interstitial hydrogen close to the interface of m-ZrO<sub>2</sub>(001) with amorphous SiO<sub>2</sub> (host a-SiO<sub>2</sub>, depth from interface 1: 0.7 Å, bonded neighbors: 1 O at q = +1, 1 Si at q = -1) was studied in HISS (remark: one site in one model; one charge is only metastable; its depth differs with its charge; the same calculation in HSE06 missed its lab check), where its transition level above valence band of monoclinic ZrO2 (+1/0) equals 7.12 eV.